AuPd3 (Cmmm), at 6 GPa
functional: DFT (r2SCAN)
calculated band gap: 0.00 eV

MgAuNb (P6_3/mmc)
functional: HISS
calculated band gap: 0.00 eV

ordered Ta0.5Nb0.5C (P-6m2), under 5 GPa pressure
functional: MS0
calculated band gap: 0.00 eV

Al5Rh2Ti (P2/m)
functional: r2SCAN+rVV10
calculated band gap: 0.00 eV

BaB2GeO6 (R-3)
functional: DFT-PBEsol
calculated band gap: 4.24 eV

tetragonal CHN (I4mm), at 4 GPa
functional: PBE0
calculated band gap: 8.48 eV

HfPbSe3 (Amm2)
functional: SCAN0
calculated band gap: 1.62 eV

GaTi5 (Cmmm)
functional: optB86b-vdW
calculated band gap: 0.00 eV